Mg2Rh3In intermetallic in No. 65, [100] axis strained uniaxially by -2.25%; r²SCAN; distance from rhodium to the furthest atom in its first coordination sphere: 2.742 Å; avg. transverse strain εT: 0.675 %
RhGeO4 in No. 65, [010] axis strained uniaxially by +1%; r²SCAN; distance from rhodium to the furthest atom in its first coordination sphere: 1.996 Å; avg. transverse strain εT: -0.085 %
Mg3RhGa2 intermetallic in No. 71; r²SCAN; distance from rhodium to the furthest atom in its first coordination sphere: 2.727 Å
WRh in Pmma, -1.2% biaxial strain in the (010) plane; r²SCAN; distance from rhodium to the furthest atom in its first coordination sphere: 2.762 Å; strain along the (010) plane normal: 0.750 %
RhO2F6 in No. 2, at 8 GPa; rVV10; distance from rhodium to the furthest atom in its first coordination sphere: 1.888 Å; change in cell volume: -19.85 %
YRhC2 in Amm2, +2% uniaxial strain along [010]; r²SCAN; distance from rhodium to the furthest atom in its first coordination sphere: 2.133 Å; avg. transverse strain εT: -0.743 %
Y2ScRh3Ni3In3 in No. 44; r²SCAN; distance from rhodium to the furthest atom in its first coordination sphere: 3.413 Å
Ta3Rh5 in Cmmm, +0.8% biaxial strain in the (001) plane; r²SCAN; distance from rhodium to the furthest atom in its first coordination sphere: 2.909 Å; strain along the (001) plane normal: -1.055 %
Rh2Ni2Mg3In intermetallic in No. 69, under biaxial strain of -3% in the (100) plane; r²SCAN; distance from rhodium to the furthest atom in its first coordination sphere: 2.661 Å; strain along the (100) plane normal: 3.564 %
scandium zinc rhodium oxide (ScZnRhO4) in No. 74, under biaxial strain of -0.75% in the (100) plane; r²SCAN; distance from rhodium to the furthest atom in its first coordination sphere: 2.068 Å; strain along the (100) plane normal: 0.696 %
VFeRhPt in Pmmm, -0.5% uniaxial strain along [001]; r²SCAN (remark: doubtful); distance from rhodium to the furthest atom in its first coordination sphere: 2.717 Å; avg. transverse strain εT: 0.165 %